Simulation summary

When hexagonal Rh2LaB (space group P6222) is calculated with r2SCAN meta-GGA, the theoretical electronic band gap is 0.0 eV.

We ran r2SCAN meta-GGA on trigonal PtPd9La3B2 (space group P-3m1) and found that its electronic density of states N(EF) with SO coupling is 0.32 per eV per atom.